First-principles data

Within HSE06, a H interstitial adjacent to a native O interstitial (H$_{\mathrm{i}}$–O$_{\mathrm{i}}$) in hexagonal lanthanum(III) oxide [P$\bar{3}$m1] (charge 0, spin 1/2, about Cs symmetry, nucleus: La with 8 O at 2.34 to 3.02 Å, 2.39 Å from the atom with the most spin) (remark: this charge is never the stable one; the isotropic part lacks core polarization) is found to have an isotropic hyperfine constant a$_{iso}$ of ¹³⁹La of -19.9 MHz and a lanthanum-139 axial hyperfine parameter b (with A∥ = a + 2b) of -0.46 MHz.